According to PBEsol ΔSCF on r2SCAN+rVV10 geometries, a C atom (bonded to 2 O and C, and to O of the surface) of intact adsorbed acetic acid on ZnO(0001) (wurtzite, hydroxylated, 5.6 bridging OH/nm²) (at a coverage of 0.92/nm²) (remark: the slab has an unscreened polarization field; the slab's own field lowers the top's lines by roughly 0.2 eV against the substrate's; at best metastable, as a reacted form is lower; a bond of the surface opens) has a C 1s BE (vs. E_vac of the adsorbate-free surface, one-point calibration to experiment) of 291.95 eV. At the PBEsol level, antipolar orthorhombic ZrO2 (space group Pbca) in which aluminum and cerium substitute for 6.25% and 3.12% of the cations, respectively, and 1.56% of the oxygen sites are left empty to compensate (fully relaxed Zr29Al2CeO63 supercell, one special quasi-random structure) (remark: not checked against measurements) shows a total energy difference with respect to the polar Pca2_1 polymorph of -3.2 meV per formula unit. At the r2SCAN+rVV10 level, the reaction N-H* + Hf(NMe2)4 → N-Hf(NMe2)3* + HNMe2 (Hf(NMe2)4 = tetrakis(dimethylamido)hafnium) at a full inhibitor layer of dichlorodimethylsilane (bound by SiMe2Cl2 + H* → SiC2H6Cl* + HCl; 2.6 per nm²) on amorphous Si3N4 surface with 4.3 NH2 nm⁻² and 4.3 NH nm⁻² (1.16 nm² of surface per supercell) (remark: not checked against measurements; its edge-sharing tetrahedra may be unusually reactive; one patch of a glass that a learned potential made; the slab has a lower form) shows an E_TS relative to the separated reactants of 1.01 eV, an activation barrier from the adsorbed state of 1.78 eV, a transition-state energy difference between the inhibited and uninhibited surfaces (inhibited − uninhibited, each at its best site) of 1.92 eV, a reaction energy to the adsorbed products, relative to the separated reactants of 0.86 eV and a reaction energy between isolated reactants and isolated products of 0.33 eV. According to r2SCAN+rVV10, the reaction Si-Si + HF → Si-F + H-Si of one molecule with one Si-Si bond in a-Si:H (10% H, H12Si108 cell) (at one 2.43 Å bond picked for a low product, with the attacked Si bonded to 4 Si, and the leaving Si to 4 Si at angles of 62°, 91° and 119° to the bond, before the molecule comes) (remark: a learned potential made the glass) has a q_Bader(attacked Si) of -0.12 e and a Bader charge on the leaving Si atom of -0.11 e. At the r2SCAN level, an O atom (bonded to 2 Ga and 1 Zn; 3.32 Å from the defect) at an O vacancy holding two H (charge +2; as one H on metal and a hydroxyl; the missing O was bonded to 1 Ga and 3 Zn; nearest metals Ga at 1.7 Å, Zn at 2.0 Å, Zn at 2.1 Å, Zn at 2.4 Å and Ga at 3.3 Å) in amorphous In-Ga-Zn-O (In:Ga:Zn = 1:3:6) (remark: not checked against measurements; a learned potential made the glass; includes a lasting rearrangement of the glass; without the cell's charged background, about 0.2 eV higher per unit of positive charge; with the core hole its sign may differ) shows an O 1s XPS binding energy shift (initial-state approximation) referenced to the mean of all O sites in the defect-free film of -0.02 eV and an initial-state contribution to the O 1s binding energy shift, referenced to the same atom with no defect present of 0.07 eV. According to ωB97M-V//ωB97X-D3(BJ), the gas-phase ion-pair dissociation e⁻ + SeBr3 → SeBr2⁺ + Br⁻ + e⁻ (remark: not checked against measurements) has a thermochemical threshold at 0 K of 6.27 eV. At the r2SCAN level, an O atom (bonded to 2 In and 2 Ga; 3.92 Å from the defect) at an O vacancy (charge 0; the missing O was bonded to 1 In and 2 Ga; nearest metals In at 1.6 Å, Ga at 1.7 Å, Ga at 2.1 Å, Ga at 3.5 Å and Ga at 3.7 Å) in amorphous In-Ga-Zn oxide (In:Ga:Zn = 1:2:1) (remark: such values missed their lab check; a learned potential made the glass) shows a NQCC C_Q for ¹⁷O of -1.77 MHz and an asymmetry η_Q of the quadrupole coupling tensor of 0.71. According to r2SCAN+rVV10, a free-standing (010) film of 7 cation layers cut from monoclinic (P21/c) HfO2 (bare) (remark: not checked against measurements) has a surface stress along the 5.09 Å cell edge (tensile positive) of 1.06 N/m, a surface stress component perpendicular to the 5.09 Å axis (positive in tension) of 5.18 N/m and an absolute in-plane shear surface stress parallel to the 5.09 Å cell edge of 0.34 N/m. According to HSE06, an indium–phosphorus divacancy in ZB InP (charge -1, spin 1/2, about C3v symmetry, nucleus: P with 4 In at 2.53 to 2.61 Å, 2.53 Å from the atom with the most spin, mean of 6 alike) (remark: this charge is never the stable one; the isotropic part lacks core polarization) has a ³¹P HFC A_xx (principal value of smallest magnitude) of 6.63 MHz, a ³¹P A-tensor principal component of second-largest magnitude of 7.76 MHz and a ³¹P HFC A_zz (principal value of largest magnitude) of 24.0 MHz. According to ωB97M-V//ωB97X-D3(BJ), the gas-phase dissociative ionization e⁻ + InMe2(OCH2CF3) → InMe2⁺ + OCH2CF3 + 2 e⁻ (remark: not checked against measurements) has a thermochemical threshold at 0 K of 9.53 eV. At the r2SCAN on HSE06 geometries level, O-site F paired with Si-site Mg in alpha-quartz O2Si (charge 0, spin 1/2, about C1 symmetry, nucleus: F with 1 Si at 1.63 Å and 1 Mg at 1.95 Å, part of the defect, 2.98 Å from the atom with the most spin) (remark: HSE06, which gave the structure, may spread the hole too far) shows a spin density integrated over the atom's Voronoi cell of -0.001 electrons. According to r2SCAN + defect scattering theory, Al-site Cl in Al8Mo3 (C2/m) (the 4i Al position, closest neighbor Al at 2.65 Å, β = 101°) (remark: not checked against measurements; only the initial slope, as a whole at.% may add far less; may not be converged with the cell's size) has an isotropic average of the dilute-limit defect resistivity per at.% of 5030 μΩ cm per at.%, a dilute-limit defect resistivity per at.% for current along a of 3210 μΩ cm per at.%, a specific residual resistivity along the b axis (dilute limit) of 6010 μΩ cm per at.% and a c-axis residual resistivity per atomic percent in the dilute limit of 5550 μΩ cm per at.%. According to transition-state theory on ωB97M-V//r2SCAN+rVV10, the reaction OH* + MeSO3H → O3SMe* + H2O (MeSO3H = methanesulfonic acid) on a-Al2O3 with an OH site density of 7.2 sites/nm² (1.11 nm² slab cell, gas phase at 10 Pa) (remark: r2SCAN+rVV10 missed its lab check on sticking probabilities; an upper limit; no saddle was found; one patch of a glass that a learned potential made; the slab has a lower form; with estimated vibrations) has a log₁₀ of the net reaction rate per surface site (s⁻¹) at 150 °C, side reactions ignored of 4.4, a log₁₀ of the net reaction rate per surface site (s⁻¹) at 250 °C, side reactions ignored of 4.4, a log₁₀ of the net reaction rate per surface site (s⁻¹) at 350 °C, side reactions ignored of 4.3 and a log₁₀ of the net reaction rate per surface site (s⁻¹) at 450 °C, side reactions ignored of 4.3. According to LAK on r2SCAN geometries, a Zn atom (bonded to 4 O at 1.90 to 2.02 Å) in amorphous In-Ga-Zn-O (In:Ga:Zn = 2:1:3) (no defects, quench #2) (remark: such values missed their lab check; a learned potential made the glass) has a ⁶⁷Zn quadrupolar coupling constant C_Q of -22.3 MHz. At the PBEsol ΔSCF on r2SCAN+rVV10 geometries level, a Hf atom (in C9H17HfN2; bonded to 2 N and 5 C, and to N of the surface) of the adsorbed product of the step HfCp(NMe2)3 → Hf(C5H5)(NMe2)2* + NMe2* on bare TiN(100) (coverage 0.86 per nm²) (remark: not checked against measurements; the program warned about the relaxation's electronic state; the product may have lower forms; less sure for a transition metal in a compound) shows a core-level Hf 4f7/2 binding-energy shift (relative to Hf bonded to 3 N and 5 C in gaseous HfCp(NMe2)3, after adding the adsorbate-free surface's work function) of -1.90 eV. According to r2SCAN-D4//rev-vdW-DF2, solid Ni(C6H14NO)2 (C6H14NO has SMILES CN(C)C(C)(C)C[O-]) (molecular crystal, space group Pbca, 4 formula units per primitive cell) (remark: the same calculation in rev-vdW-DF2 missed its lab check on differences between like compounds) has a sublimation energy excluding zero-point and thermal contributions of 119.1 kJ mol⁻¹, a sublimation enthalpy ΔH_sub at 298 K of 114.3 kJ mol⁻¹ and a D4 vdW part of the vibrationless sublimation energy of 72.4 kJ mol⁻¹. At the PBEsol ΔSCF on r2SCAN+rVV10 geometries level, an F atom (bonded to C; one of 2 alike) of intact adsorbed CF2 on pristine CoSi2(111) terminated by a complete Si–Co–Si triple layer (at a coverage of 0.91/nm²) (remark: its lab check passed, but had no case like this; at best metastable, as a reacted form is lower) shows a BE(F 1s) relative to the Fermi edge with single-line experimental calibration of 685.74 eV. According to ωB97M-V/C-PCM//B3LYP-D4, the aqueous cleavage of the Si-N bond of Si(SiH3)(NH2)2-NHSiH3 (a cluster model of silicon-rich nitride) by F⁻ (1 M etchant, 3 more waters treated explicitly, associative channel) (remark: this method missed its lab check; the vibrations don't confirm a saddle) has a relative Gibbs energy of TS3 (Si-N scission, 25 °C, separated reactants = 0) of 83.8 kJ mol⁻¹. According to r2SCAN-D4/SMD//B3LYP-D4, Si–C acid hydrolysis by H3O⁺(aq) in SiC or SiCO modeled as a Si(CH2SiH3)2(OH)-CH2SiH3 cluster (explicit solvation by 3 extra waters, 1 molar etchant, dissociative channel) (remark: this method missed its lab check; in ωB97M-V/SMD it lies below a neighboring minimum, so is no barrier from that side; probably too high, as the hydronium must stay beside the bond) has a G_rel(TS2) at 25 °C (Si–C bond rupture and H transfer, separated reactants = 0) of 118.1 kJ mol⁻¹ and a ΔG(TS3, H transfer) vs. separated reactants at 25 °C of 97.4 kJ mol⁻¹. According to B2GP-PLYP-D3(BJ)//ωB97X-D3(BJ), gaseous In(EtCp)Me2 (name: (ethylcyclopentadienyl)dimethylindium) (remark: not checked against measurements) has a vertical ionisation energy (VIE) of 7.78 eV, an adiabatic ionization energy (rearranged cation) of 7.16 eV, an electron affinity (adiabatic, anion rearranged) of 0.48 eV and a VDE of the rearranged anion of 1.40 eV. According to CCSD(T)//ωB97X-D3(BJ), the NH2⁺ + NiBr + 2e⁻ fragmentation channel of gas-phase NiBr(NH2) under electron impact (remark: not checked against measurements) has a thermochemical threshold at 0 K of 14.25 eV. At the r2SCAN with half a core hole level, an O atom (neighbours Ga at 1.87 Å (which has 4 O), In at 2.15 Å (5 O), In at 2.19 Å (5 O); 2.86 Å from the defect) at an O vacancy (charge 0; the missing O was bonded to 3 In; nearest metals In at 1.8 Å, In at 2.3 Å, In at 2.3 Å, Ga at 3.6 Å and Zn at 3.6 Å) in a-InGaZnO4 at a low density of 5.53 g/cm³ (remark: such values missed their lab check; a learned potential made the glass) shows a change in oxygen K-edge X-ray absorption onset energy from that of the same atom without the defect of -0.70 eV and a shift in the center of gravity of the O K-edge absorption relative to the same atom without the defect of -0.08 eV. At the rev-vdW-DF2 level, the elementary step SiBr2I2* + * → SiBrI2* + Br* on tetragonal MoSi2(112) with Si termination (remark: the barrier may be far too high, as the path may not begin at the reactant's lowest pose; the saddle is mainly another motion than the bond's breaking) shows a length of the breaking Si-Br bond in the transition state of 2.28 Å, a ν‡ (magnitude of the imaginary frequency, fixed slab) of 67 1/cm, a q_ads(TS), net Bader charge of -0.36 e and a change in forward activation energy on including zero-point energy of 0.01 eV. According to r2SCAN+rVV10, Cl-covered NiAl(110) at a coverage of 17.3 Cl atoms/nm², starting from the clean surface (periodic surface cell, 0.92 nm² in area) (remark: a rebuilt layer, which a real surface needn't reach; from a provisional projection) has an initial mean ICOHP of intact Al–Ni backbonds, surface Al later bonded to 1 added Cl of -1.41 eV and an ICOHP_avg,after of retained Al–Ni back bonds for surface Al coordinated by 1 added Cl of -1.50 eV. According to HSE06, Ge-site Ta in cristobalite-like GeSe2 (I-42d) has a distance between Ta and its nearest neighbor Se in the +1 charge state of 2.40 Å, a magnitude of the Ta displacement from its lattice site for defect charge +1 of 0.02 Å, a distance between Ta and its nearest neighbor Se in the 0 charge state of 2.42 Å, a magnitude of the Ta displacement from its lattice site for defect charge 0 of 0.01 Å, a distance between Ta and its nearest neighbor Se in the -1 charge state of 2.45 Å and a magnitude of the Ta displacement from its lattice site for defect charge -1 of 0.37 Å. At the ωB97M-V/SMD//B3LYP-D4 level, the first intermediate in the aqueous cleavage of the Si-Ge bond of Si(GeH3)2(OH)-GeH3 (a cluster model of SiGe) by F⁻ (3 further explicit waters, etchant at 1 mol/L, associative path; at this point: adduct) shows a Wiberg bond index (WBI) for the Si-Ge bond to the departing group of 0.75, a q_IAO(central Si) of 0.88 e, an IAO atomic charge on the departing Ge atom of 0.00 e and a Si-F Wiberg bond order (new bond) of 0.36. According to LC-ωPBE-D3(BJ)/SMD//B3LYP-D4 with no outer waters, the aqueous-phase conversion of [Fe(H2O)6]³⁺ to [FeCl(H2O)5]²⁺ by coordination of Cl⁻ and loss of H2O (remark: the same calculation in ωB97M-V/SMD missed its lab check; the method's mean absolute error on like measurements is 8.8 log units) has a log10 of the complex formation constant at 25 °C of 15.4. According to ωB97M-V//ωB97X-D3(BJ), anion dissociation (C2F5Br⁻ → CF3CFBr + F⁻, gas phase) (parent molecule: bromopentafluoroethane) (remark: not checked against measurements) has a D(0 K) of 2.64 eV. At the r2SCAN level, Ge2LuNi2 (I4/mmm) (remark: not checked against measurements) shows a Ge p-orbital share of the PDOS at E_F of 21 %. According to r2SCAN, V_O + Cl near the interface of a-Al2O3 on bixbyite In2O3(001) (distance to interface 1: 0.0 Å, bixbyite In2O3 side) (remark: one site in one model; includes a wider rearrangement of the stack; not checked against measurements) has an energy change on passivation, with atoms drawn from or returned to molecular Cl2 and the Fermi energy at the bandgap center of bixbyite-phase In2O3 (negative if energy is released) of -2.86 eV and a passivation reaction energy (negative if exothermic) from HCl, releasing 1/2 H2 (Fermi level at mid-gap of bixbyite In2O3) of -1.89 eV. According to PBE0-D3(BJ), the gas-phase reaction TaF5(thf) → TaF5 + THF (thf: tetrahydrofuran) (remark: not checked against measurements) has a bond dissociation enthalpy at 298 K of 112.0 kJ mol⁻¹ and a molar reaction entropy Δ_rS_m at 298 K and 1 bar of 166 J/(mol K). At the r2SCAN level, an O atom (bonded to 2 In and 2 Zn; to 3 In and 2 Zn without the defect; 3.24 Å from the defect) at an O vacancy holding one H (charge +1; as H on metal; the missing O was bonded to 3 In; nearest metals In at 1.8 Å, In at 2.1 Å, In at 3.5 Å, In at 3.6 Å and In at 3.6 Å) in amorphous In-Zn oxide (In:Zn = 2:1) (remark: not checked against measurements; a learned potential made the glass; includes a lasting rearrangement of the glass; without the cell's charged background, about 0.2 eV higher per unit of positive charge; with the core hole its sign may differ) shows an O 1s XPS binding energy shift (initial-state approximation) referenced to the mean of all O sites in the defect-free film of 0.00 eV and an initial-state contribution to the O 1s binding energy shift, referenced to the same atom with no defect present of 0.25 eV.